Compound & Space group & System & Functional & Remark & Result \\
\hline
ScMo₅ intermetallic & Cmmm & - & OFR2 & - & D(E) averaged from about 0.2 eV below to about 0.2 eV above E_F 0.586 states/eV per atom \\
FeGa2Si & P63/mmc & -3.6% biaxial strain in the (0001) plane, other dimensions held & HSE06 hybrid DFT & - & D(E) averaged from about 0.2 eV below to about 0.2 eV above E_F 0.260 states/eV per atom; E(ε) − E(0) 53.21 meV/atom; mean in-plane stress (negative in compression) -19.72 GPa \\
Sb₃GaS₄Te₂ & Cm & - & PET-OMAD-S+D3(BJ) (machine-learned potential) & doubtful: this method may have relaxed the cell to another structure than the given one & E_f -0.33 eV atom⁻¹ \\
Al₂TeSSe & Cc & - & r2SCAN meta-GGA & without LO-TO splitting & highest Γ-point phonon frequency 465 cm-1 \\
ordered PbSe₀.₅Te₀.₅ & Pmmn & - & r2SCAN meta-GGA & - & E_f -0.58 eV atom⁻¹ \\
HfNbZnIn & P4mm & - & r2SCAN meta-GGA & - & D(E) averaged from about 0.2 eV below to about 0.2 eV above E_F 0.525 states/eV per atom; average v_F 4.153 10⁵ m/s \\
lanthanum yttrium aluminum oxide La₂YAlO₆ & R3̄ & - & OFR2 & - & E_f -3.46 eV atom⁻¹ \\
barium cadmium arsenide Ba₂CdAs₂ & Cmc2₁ & - & PBE0 & - & theoretical electronic band gap 1.63 eV \\
Mo₂YLaB₂N₂ & P4mm & - & HSE06 hybrid DFT & - & theoretical electronic band gap 0.00 eV \\
Sn₂Cd₃S₃Se₂ & R3m & at 2 GPa & optB88-vdW & - & atomic volume 23.5 A^3/atom \\
osmium selenide Os₂Se₅ & C2/m & - & HSE06 hybrid DFT & without LO-TO splitting & highest Γ-point phonon frequency 402 cm-1 \\
SrNiAuZn2 & Cmcm & - & MACE-MPA-0 (machine-learned potential) & - & bulk modulus B_0 63 GPa \\